r2SCAN ΔSCF on r2SCAN+rVV10 geometries run on O(2×2)/Ru(0001) surface with hcp-site O at 1/4 ML coverage, surface Ru atom (bonded to H, O and 9 Ru; 1.1 Å below the adsorbate-free surface's top heavy atom; one of 2 alike) beside reacted SiH3(NEt2) (split into C4H11NSi (on O and Ru) and 2 × H (on Ru)), θ = 0.99 nm⁻² (remark: its lab check passed, but had no case like this; other products may be lower) finished: Ru 3d5/2 binding energy (referenced to the Fermi level, calibrated to one measured line) = 279.94 eV, ΔBE(Ru 3d5/2) vs. the substrate peak = -0.05 eV, initial-state Ru 3d5/2 chemical shift referenced to the substrate signal = 0.05 eV, final-state term of ΔEB(Ru 3d5/2) relative to the substrate peak = -0.10 eV